Calculated properties

| Compound | Case | Method | Result |
|---|---|---|---|
| β-Si3N4 | O_{N}–O_{i}, charge 0, spin 1/2, on the N site with 3 Si at a mean 1.73 Å, about Cs symmetry, nucleus: N with 3 Si at 1.77 Å, 2.22 Å from the atom with the most spin | PBEsol on HSE06 geometries | ¹⁴N isotropic hyperfine coupling constant 14.4 MHz; ¹⁴N anisotropic hyperfine constant b (A∥ = a + 2b) 16.0 MHz; C_Q(¹⁴N) -0.31 MHz; net unpaired spin inside the atomic Voronoi polyhedron 0.300 electrons |
| GaN | v_{Ga}–F_{i}, charge -1, spin 1/2, about C1 symmetry, nucleus: N with 4 Ga at 1.94 to 1.96 Å, 2.93 Å from the atom with the most spin | HSE06 hybrid DFT | ¹⁴N isotropic hyperfine coupling constant 4.62 MHz; ¹⁴N anisotropic hyperfine constant b (A∥ = a + 2b) 1.89 MHz; C_Q(¹⁴N) -0.12 MHz; nuclear quadrupole coupling asymmetry η 0.30; net unpaired spin inside the atomic Voronoi polyhedron 0.032 electrons; s contribution to the site's PAW-sphere spin magnetisation 0.002 electrons |